Simulation summary

Zr2Ti2Te5Se3, sheet / HSEsol (remark: doubtful: it includes the strain energy of another functional's geometry) / alloy formation energy referenced to the corresponding ZrTiSe4 and ZrTiTe4 sheets: 4.619 meV per atom